compound, case, theory, CN_eff(Sn), average bond length l_av of Sn [angstrom], CN_eff(Zr), average bond length l_av of Zr [angstrom], CN_eff(O), average bond length l_av of O [angstrom]
Pbca ZrO2 with 6.25% Sn cation-site substitution and 3.12% uncompensated O-site vacancies, "stress-free, Zr30Sn2O62 SQS supercell, one configuration", r2SCAN+rVV10, 5.0, 2.284, 6.7, 2.144, 3.4, 2.146